Calculated properties

1. low-density amorphous InGaZnO₄ (5.53 g/cm³), In atom (bonded to 6 O; 3.94 Å from the defect) at an O vacancy (charge 0; the missing O was bonded to 4 In; nearest metals In at 2.0 Å, In at 2.1 Å, In at 2.5 Å, In at 2.5 Å and Ga at 3.5 Å): LAK on r²SCAN geometries (remark: such values missed their lab check, which had only other elements; a learned potential made the glass) indium-115 quadrupolar coupling C_Q 146 MHz